r²SCAN+rVV10 gives Cs4Au2PBi (Amm2) an E_form of -0.56 eV per atom.

SCAN gives Cs3TaSe3Te (Cmc21) (remark: doubtful: it includes the strain energy of another functional's geometry) an E_form of -1.24 eV per atom.

PET-OMAD-S (machine-learned potential) predicts that HfTaS2Se2 (C2/m) (remark: doubtful: it includes the strain energy of another functional's geometry) has an E_form of -1.18 eV per atom.

SOGGA gives MnPt2Al4 (R-3m) an E_form of -0.75 eV per atom.